First-principles data

MgSe2I (space group P2); DFT-HSE06; calculated smallest direct gap 2.29 eV
LaFe4Al8 (space group I4/mmm); DFT-r2SCAN; average volume per atom 15.3 Å³/atom
MnVF6 (space group R-3); DFT-r2SCAN; maximum on-site magnetic moment 4.04 μ_B; μ_0M 0.68 T; FM stabilisation energy against the most favourable competing order 3 meV per magnetic atom
CrSbS8 (space group P1); DFT-PBE; maximum on-site magnetic moment 2.46 μ_B; μ_0M 0.00 T; FM stabilisation energy against the most favourable competing order -76 meV per magnetic atom
PaO2I (space group Cmcm); r2SCAN+rVV10; E_form -3.11 eV/atom
BaCrRuH6 (space group Cc); DFT-r2SCAN; average volume per atom 11.8 Å³/atom
SrPt3Au2 (space group P6/mmm); DFT-r2SCAN; average volume per atom 19.6 Å³/atom
CsCl-type FeCo, transition: Curie; PBE force theorem, Monte Carlo; force-theorem Curie point 1762 K [lab value: Curie temperature 986 °C (wairauite)]
CsPbBr2Cl (space group Pnma); r2SCAN+rVV10; calculated density 4.71 g/cc; decomposition energy (negative if stable) 12 meV/atom; cohesive energy 3.23 eV/atom
LiBe2(BO3)F2 (space group P1); r2SCAN+rVV10; calculated density 2.38 g/cc; decomposition energy (negative if stable) 49 meV/atom; cohesive energy 5.91 eV/atom
beryllium fluoride (space group Fd-3m); DFT-r2SCAN; E_form -3.48 eV/atom [lab value: formation enthalpy -242 kcal/mol (β-cristobalite type, 298 K)]
KTlAg2S2 (space group Pm); DFT-HSE06; calculated E_g 1.87 eV
BaPt4Se6 (space group C2/m); DFT-HSE06; calculated E_g 0.95 eV
Li2FeGaO4 (space group Pmn21); DFT-r2SCAN; maximum on-site magnetic moment 3.70 μ_B; μ_0M 0.00 T; FM stabilisation energy against the most favourable competing order -5.5 meV per magnetic atom
wurtzite magnesium telluride; r2SCAN+rVV10; calculated E_g 3.15 eV [lab value: band gap 3.49 eV (β, wurtzite, direct)]
KFeTi2Se5 (space group P21/m); DFT-r2SCAN; magnetization M 0.00 μB/atom
Hg2Pd2Se3S (space group P1); optB86b-vdW; calculated density 8.03 g/cc; decomposition energy (negative if stable) 46 meV/atom
EuPdCd (space group Pnma); DFT-PBE; magnetization M 2.33 μB/atom
Cu4Mn3O8 (space group R-3m); DFT-PBE; average volume per atom 11.1 Å³/atom
LiGdTe2 (space group R-3m); DFT-r2SCAN; E_form -1.51 eV/atom
Tb2SnS5 (space group Pbam); DFT-r2SCAN (remark: 4f moments left out); magnetization M 0.00 μB/atom
Cs2NiI6 (space group Fm-3m); DFT-HSE06; calculated E_g 0.26 eV
GdCoIr2B2 (space group P6/mmm); DFT-r2SCAN; E_form -0.65 eV/atom
P2NBr7 (space group C2); r2SCAN+D4; magnetization M 0.00 μB/atom
Fe4Co2SiAs (space group R-3m); DFT-r2SCAN; maximum on-site magnetic moment 2.86 μ_B; μ_0M 1.51 T; magnitude of the spin polarisation P at the Fermi energy 26 %; FM stabilisation energy against the most favourable competing order 50 meV per magnetic atom
CuPdSe2 (space group Pmna); DFT-r2SCAN; E_form -0.26 eV/atom
Rb3AsSe4 (space group Pnma); DFT-r2SCAN; r2SCAN electronic dielectric constant 4.25
YbScAs (space group P-62m), treated as non-magnetic; DFT-r2SCAN; E_form -1.05 eV/atom
trinickel boride (space group Pnma); DFT-PBE; calculated density 8.20 g/cc; decomposition energy (negative if stable) -18 meV/atom; cohesive energy 5.39 eV/atom; electronic DOS g(E_F) 0.70 per eV per atom [lab value: density 8.17 g/cm³ (298 K)]
La3C14 (space group C2/m); DFT-r2SCAN; calculated density 4.73 g/cc; cohesive energy 7.16 eV/atom
RbCoO2 (space group I-42d); r2SCAN+U+rVV10; E_form -1.38 eV/atom
Cs3N2Br9 (space group Imm2); DFT-HSE06; calculated smallest direct gap 1.99 eV